crystal  space group  case  method  remark  result
Cr<sub>5</sub>Fe<sub>3</sub>Mn<sub>3</sub>Si<sub>5</sub>  R3m  -1.5% isotropic strain within the (0001) plane  DFT-r2SCAN  doubtful  relative change in the (0001) interplanar spacing -0.581 %
AgAuIn2Te4  I-4  -  PET-OMat-S+D3(BJ) (machine-learned potential)  -  mean atomic volume 33.2 Å^3/atom
HfPtS3Te  P3m1  +1.5% uniaxial strain along [0001]  HSE12s  -  computed VBM–CBM gap 0.85 eV
Fe<sub>6</sub>NiPt  Fm-3m  +2.25% isotropic strain within the (110) plane  BEEF-vdW  -  near-Fermi-level density of states (DOS, window half-width ≈ 0.2 eV) 1.044 states/eV per atom; spin polarisation near the Fermi level -64.96 %; highest spin magnetic moment among all atomic sites 2.634 μ_B